First-principles data

At the DFT (r2SCAN) level, Cl substituting for S (site 1 of 2) in Cd2SSe in P-1 (1 in 9) (remark: doubtful) shows a substitution energy of -0.79 eV. At the optB88-vdW level, Sn substituting for Bi in Sc4BiSe2 in P21/m (1 in 4) (remark: doubtful: it includes the strain energy of another functional's geometry) shows a substitution energy of -0.01 eV. According to PET-OMat-S (machine-learned potential), Cl substituting for S (Cl_S) (site 3 of 3) in MgLa3AlS7 in P63, no. 173 (1 out of 14) has a substitution energy of -0.08 eV. At the hybrid DFT (HSE06) level, Zr substituting for Sc (Zr_Sc) in C14 Laves phase ScTc2 in P63/mmc, no. 194 (1 out of 12) shows a substitution energy of -0.37 eV. According to SCAN+rVV10, Zn substituting for Pd in PdNiGa in P4/nmm (1 in 8) (remark: doubtful: it includes the strain energy of another functional's geometry) has a substitution energy of 0.68 eV. At the hybrid DFT (HSE06) level, O substituting for F (O_F) (next to 1 Sn) in Rb2PbSnF6 in R3, no. 146 (1 out of 24) (remark: doubtful: a missing or small moment may come from starting with too little spin, or none) shows a substitution energy of 3.08 eV. According to hybrid DFT (HSE06), Se substituting for Ti (Se_Ti) in macedonite (PbTiO3) (1 out of 8) (remark: doubtful: it includes the strain energy of another functional's geometry) has a substitution energy of 8.39 eV. According to MACE-MPA-0 (machine-learned potential), In substituting for Si (In_Si) (next to 3 C) in Ge2SiC in Pm, no. 6 (1 out of 6) has a substitution energy of 0.96 eV.